Calculated properties

[LDA] AsFPt, 2D sheet, uniaxial strain of +3% in the sheet plane, transverse to the shortest primitive vector, no Poisson relaxation: min. optical phonon freq. at Γ (imag. as negative) = 182.7 cm⁻¹
[LDA] R8 Ge (R-3): min. optical phonon freq. at Γ (imag. as negative) = 64.06 cm⁻¹
[PET-OMat-S (machine-learned potential)] monoclinic CuTa (C2/m): min. optical phonon freq. at Γ (imag. as negative) = 58.34 cm⁻¹
[PBE] rhombohedral ordered Mg0.5Zn0.5O (R-3m), (0001) in-plane biaxial strain of -2.4%, no out-of-plane cell relaxation: min. optical phonon freq. at Γ (imag. as negative) = 171.8 cm⁻¹, ⟨ε_∞⟩ = 3.949, isotropically averaged refractive index n(λ → ∞) = 1.987, birefringence (n_e − n_o) = 0.000
[optB88-vdW] hexagonal SeTeW (P63mc), +2% [11-20] uniaxial strain: min. optical phonon freq. at Γ (imag. as negative) = 17.95 cm⁻¹
[PET-MAD-S 1.6 (machine-learned potential)] hexagonal ordered Mg0.5Hg0.5Se (P63mc): min. optical phonon freq. at Γ (imag. as negative) = 22.63 cm⁻¹
[PBE] tetragonal O2Zr (P42/nmc), (110) in-plane biaxial strain of +3%: min. optical phonon freq. at Γ (imag. as negative) = 23.83 cm⁻¹, ⟨ε_∞⟩ = 5.427, isotropically averaged refractive index n(λ → ∞) = 2.330 [measured: O2Zr (tetragonal, P42/nmc): refractive index = 2.05 (film, visible region, approximate); unstrained O2Zr (tetragonal, P42/nmc): electronic permittivity = 4.9 (orientation average)]
[PBEsol] CuPt-type In0.5Ga0.5As, (0001) in-plane biaxial strain of +1%: min. optical phonon freq. at Γ (imag. as negative) = 47.10 cm⁻¹
[PBE] matlockite (ClFPb) (P4/nmm), (001) in-plane biaxial strain of +3%, no out-of-plane cell relaxation: min. optical phonon freq. at Γ (imag. as negative) = -41.33 cm⁻¹, ⟨ε_∞⟩ = 4.410, isotropically averaged refractive index n(λ → ∞) = 2.100, birefringence (n_e − n_o) = -0.114 [measured: unstrained ClFPb (P4/nmm): refractive index = 2.15 (single crystal, at 420 nm)]
[PBE] vacancy-ordered double perovskite Cs2GeCl6 (Fm-3m): min. optical phonon freq. at Γ (imag. as negative) = 43.51 cm⁻¹, ⟨ε_∞⟩ = 2.731, isotropically averaged refractive index n(λ → ∞) = 1.652, birefringence (n_e − n_o) = 0.000 [measured: refractive index = 1.68 (I1_1, at 589 nm)]
[MACE-MPA-0 (machine-learned potential)] trigonal CN2Ti3 (P-3m1): min. optical phonon freq. at Γ (imag. as negative) = 151.8 cm⁻¹
[PET-OMat-S (machine-learned potential)] Li2IrO3 (C2/m): min. optical phonon freq. at Γ (imag. as negative) = -150.8 cm⁻¹